Simulation summary

formula & space group & case & functional & remark & result \\
\hline
W2SnTe2S2Se2 & - & sheet & r²SCAN & - & electronic DOS in a window of about ±0.4 eV centered on the Fermi energy 0.300 states/eV per atom \\
PtGe2 & Pnnm & (110) surface, 12.7 Å film & r²SCAN & - & surface energy per unit area 0.99 J/m² \\
hexagonal titanium gold arsenide (Ti6AuAs2) & P-62m & - & HSE & - & calculated band gap 0.00 eV \\
monoclinic In1 La1 Se2 Te1 Zn1 & Pm & - & MACE-MPA-0 (machine-learned potential) & - & volume per atom 33.0 Å3/atom \\
Ti2CoPd & P4/mmm & - & MACE-MPA-0 (machine-learned potential) & - & formation energy -0.45 eV/atom \\
orthorhombic magnesium cadmium oxide (MgCd2O3) & Cmc21 & (100) surface plane, 5.3 Å film & GGA-PBEsol & - & surface energy per unit area 0.96 J/m² \\
Si2C & I-4m2 & (100) surface, 6.5 Å film & HSE & doubtful: the k-mesh, or the interpolation on it, may be too coarse & workfunction 4.57 eV \\
orthorhombic platinum nickel germanide (Pt5NiGe4) & Amm2 & (010) surface plane, 3.5 Å film & GGA-PBEsol & - & surface energy per unit area 1.03 J/m² \\